Calculations on Ga2 Ge1 Pb1 Y3 (Cm, no. 8) with DFT-PBEsol yield a lowest optical-branch frequency at the BZ center (negative for an imaginary mode) of 44.79 cm^-1.